First-principles data

* tetragonal intermetallic TiRhCu$_{2}$(100) slab (space group I4/mmm, no. 139), film 3.6 angstroms in thickness: rVV10 density of states within about 0.2 eV of the Fermi level 0.880 states/eV per atom
* cubic intermetallic Mn$_{4}$IrPt$_{3}$Sn$_{4}$ (space group P-43m, no. 215): r²SCAN density 10.29 g/cm³, mean distance to the nearest neighbour 2.665 Å, lattice constant a 6.194 Å, mean distance from Pt to its 8 nearest neighbours 2.690 Å, mean distance from Ir to its 8 nearest neighbours 2.659 Å